Simulation summary

[PET-MAD-S 1.6 (machine-learned potential)] CdZnAl4O8 (space group F-43m), at 20 GPa: atomic volume = 9.1 Å³/atom
[PBE] YLuSi2O7 (space group C2), -0.75% biaxial strain in the (001) plane: lattice constant a = 6.792 Å, lattice constant b = 8.888 Å, unit-cell parameter c = 4.802 Å, ρ = 5.057 g/cc, mean NN distance = 1.747 Å, shortest bond length from Si to its first coordination sphere = 1.638 Å
[GLLB-SC] GaAlN2 (space group P3m1), +1.6% biaxial strain in the (0001) plane: directional harmonic mean hole mass ⟨1/m_h*⟩⁻¹ = 0.562 m0
[PBEsol] InGaPAs (space group R3m): lattice constant a = 4.069 Å, unit-cell parameter c = 20.12 Å, ρ = 5.013 g/cc, mean NN distance = 2.469 Å, shortest bond length from In to its first coordination sphere = 2.543 Å, largest In–ligand distance in the first coordination shell = 2.564 Å